r2SCAN gives tetragonal YPdGa6 (space group P4/mmm) a density of 6.96 g/cm³, a formation energy ΔEcp relative to the most competing phases of 18 meV/atom, an atomization energy per atom of 3.62 eV per atom and a DOS at EF of 0.27 per eV per atom.

r2SCAN+U predicts that tetragonal BiCu2O4 (space group I-4) has a largest atomic magnetic moment of 0.61 Bohr magnetons, a magnetization of 0.00 T and a lowest energy among non-FM spin configurations, referenced to FM of -13.7 meV per magnetic atom.

PBEsol predicts that the (100) cubic Bi3Rh3O11 surface (space group Pn-3) (remark: perhaps lowered by a distortion) has a surface formation energy of 1.0 J m⁻².

HSE06 predicts that triclinic Ge2Po3O10 (space group P-1) (remark: without LO-TO splitting) has a highest phonon wavenumber at q = 0 (without LO–TO splitting) of 812 cm-1.

HSE06 with spin-orbit coupling predicts that monoclinic ordered MgIn0.25Ga0.75SbSe (space group Pm) (donors: 5, acceptors: 5, bias: 0.3) has a computed smallest vertical gap relative to the band gap Eg of 0.03 eV and an n-region electron density-of-states mass mde of 0.30 m_0.

r2SCAN gives the (11-24) hexagonal KBeSb surface (space group P63/mmc) a surface formation energy of 0.5 J m⁻².

anisotropic Eliashberg theory in r2SCAN gives orthorhombic AgGa3 (space group Pmm2) (spin-orbit: if heavy) a Tc (anisotropic Eliashberg, r2SCAN, any SOC correction included) of 4.4 K.

r2SCAN, for the best-conducting or the mean polarisation gives trigonal Y2ZrN3 (space group P-3m1) a photon energy at which the imaginary part of the interband dielectric function reaches 1 (highest-conductivity polarization or polarization average) of 0.37 eV and a lowest plasmon excitation energy (polarization-averaged or polarized along the best-conducting direction) of 1.96 eV.

PBEsol predicts that hexagonal rhenium triboride (space group P-6m2) has a net spin moment of 0.0 μB/atom.

r2SCAN+rVV10 predicts that trigonal Cu7Pd2Te12 (space group P-31m) has an average volume per atom of 22 Å^3/atom.

r2SCAN+rVV10 predicts that cubic Ca2AgBi (space group Fm-3m) has a shear modulus of 27 GPa and an elastic modulus of 67 GPa.

r2SCAN gives tetragonal TiAu4 (space group I4/m) a shear modulus of 44 GPa and an elastic modulus of 120 GPa.

r2SCAN+rVV10 predicts that Ag3AuGa4Te8 (space group Pc) has a κL along a at 300 K (BTE, r2SCAN) of 0.45 W m-1 K-1, a r2SCAN lattice thermal conductivity κL in the b direction at 300 K from the phonon Boltzmann equation of 0.38 W m-1 K-1, a c-axis lattice thermal conductivity at 300 K from the Boltzmann transport equation with r2SCAN of 0.37 W m-1 K-1, a phonon mean-free-path at a normalised accumulated thermal conductivity of 0.5 at 300 K (Peierls–Boltzmann equation, r²SCAN) of 5.4 nm, an isotopically pure average lattice thermal conductivity at 300 K (r2SCAN, BTE) of 0.40 W m-1 K-1 and a four-phonon scattering fraction for heat-carrying modes at 300 K from the Boltzmann transport equation with r2SCAN of 26.1 %.

the Boltzmann equation for a metal (on r2SCAN's electron-phonon coupling, with PBEsol's spin-orbit correction) gives orthorhombic HfTaZnGa4Ge (space group Pmm2) (spin-orbit: if heavy) a phonon-limited electrical resistivity at 300 K of 15.02 uOhm cm, a phonon-limited resistivity at 300 K along the most conductive direction (r2SCAN, with any spin-orbit correction) of 10.31 uOhm cm, a ρ_max/ρ_min over directions (r2SCAN, SOC-corrected where applicable) of 3.44, a conduction-electron mean free path at 300 K calculated with r2SCAN plus any correction for spin-orbit interaction of 22.5 nm, a Drude momentum relaxation time of electrons at 300 K in r2SCAN, with any spin-orbit coupling correction included of 29.2 fs and a 300 K resistivity of 8-nm-wide square nanowires from r2SCAN, corrected for spin-orbit interaction where applicable of 37.6 uOhm cm.

r2SCAN gives rhombohedral Ru3IrHgSb9Te3 (space group R3) a density of 8.79 g/cm³ and an atomization energy per atom of 3.61 eV per atom.

r2SCAN gives monoclinic KCuMgSiS4 (space group Pc) an ε∞ (r2SCAN) of 4.70.

r2SCAN gives orthorhombic SrPbHf2O6 (space group Pmn21) a density of 8.99 g/cm³, a formation energy ΔEcp relative to the most competing phases of 11 meV/atom and an atomization energy per atom of 6.64 eV per atom.

r2SCAN gives the (110) tetragonal MgGaAlSiN4 surface (space group I-4) a surface formation energy of 2.3 J m⁻².

r2SCAN+rVV10, from the optical spectrum predicts that trigonal Ba2Y3Te4F2 (space group P-3m1) has a free-carrier plasma frequency ωp of 3.19 eV.

r2SCAN+U predicts that orthorhombic ordered Cd0.5Zn1.5Ni2PdPtO8 (space group Pmm2) has a formation enthalpy of -1.1 eV per atom.

r2SCAN gives orthorhombic HfWNi2B2 (space group Pmn21) a formation enthalpy of -0.5 eV per atom.

r2SCAN gives orthorhombic Mg2Ga (space group Pnnm) a density of 3.28 g/cm³, a formation energy ΔEcp relative to the most competing phases of 83 meV/atom, an atomization energy per atom of 2.16 eV per atom and a DOS at EF of 0.29 per eV per atom. Experiment gives Mg2Ga (P-62c) a density of 3.25 g/cm³ (single crystal, X-ray density).

r2SCAN gives hexagonal Tc2Os7C (space group P-6m2) an average volume per atom of 13 Å^3/atom.

r2SCAN gives GaSiO3 (space group P-31m) a shear modulus of 80 GPa and an elastic modulus of 205 GPa.